Calculated properties

Si(100)-(2×1), with one NH2 and one H on each dimer, and every NH2 on the same side of the row, reaction N-H* + BCl3 → N-BCl2* + HCl (first ligand exchange), 1.18 nm² cell
functional: transition-state theory on HSE06-D3(BJ)//r²SCAN+rVV10
remark: r2SCAN+rVV10 missed its lab check on barriers; the products lie above the transition state
log10 of the rate constant (s⁻¹) for reaction from the adsorbed state at 100 °C: 8.7
log10 of the rate constant (s⁻¹) for reaction from the adsorbed state at 200 °C: 9.5
log10 of the rate constant (s⁻¹) for reaction from the adsorbed state at 300 °C: 10.0
log10 of the rate constant (s⁻¹) for reaction from the adsorbed state at 400 °C: 10.4